Crystal, Space group, Functional, Result
Zr2CSb, P63/mmc, DFT-r2SCAN, minimum zirconium–carbon bond distance d_min 2.34 Å; minimum zirconium–antimony bond distance d_min 3.02 Å
trigonal Cs6Mn3Cl14, "P3, trigonal", r2SCAN+U+rVV10, minimum manganese–chlorine bond distance d_min 2.30 Å; minimum cesium–chlorine bond distance d_min 3.34 Å
orthorhombic Mn3Ta2S8, "Pbam, orthorhombic", DFT-r2SCAN, minimum manganese–sulfur bond distance d_min 2.28 Å; minimum tantalum–sulfur bond distance d_min 2.47 Å
rhombohedral Ni3Sn2As2, "R-3m, rhombohedral", DFT-r2SCAN, minimum nickel–arsenic bond distance d_min 2.32 Å; minimum nickel–tin bond distance d_min 2.65 Å